First-principles data

## Pd$_{5}$Zn$_{4}$Al(110) surface (P4/mmm), film 4.4 angstroms in thickness
PBEsol results
surface energy per unit area: 1.4 J m⁻²

## Ir$_{4}$Co$_{5}$, (110)-oriented film, slab thickness ca. 11 Å, Miller indices {100} referred to the underlying cubic lattice
PBEsol results
work function: 5.2 eV

## NbWMo2 (F-43m), (110) surface, 4.5 Å film
MS-PBEl results
work function: 4.3 eV

## IrB (Cmcm), iridium-site cobalt (Co$_{Ir}$), 1/16 substitution
HSE06 results
electronic density of states near the Fermi level (within about 0.4 eV): 0.085 states/eV per atom

## TaW(110) surface (Fd$\bar{3}$m), film 4.5 angstroms in thickness
PBEsol results
electronic density of states near the Fermi level (within about 0.2 eV): 0.999 states/eV per atom

## Ca$_{2}$Pb(100) surface (Pnma), film 11.0 angstroms in thickness
r²SCAN results
ionization potential (IP): 2.8 eV

## ordered Mg$_{0.5}$Zn$_{0.5}$La(110) surface (P4/mmm), film 10.7 angstroms in thickness
HISS results
electronic density of states near the Fermi level (within about 0.2 eV): 0.581 states/eV per atom

## TiNb$_{2}$Mo$_{3}$(110) surface (P4/mmm), film 6.7 angstroms in thickness
r²SCAN results
remark: doubtful
electronic density of states near the Fermi level (within about 0.2 eV): 1.013 states/eV per atom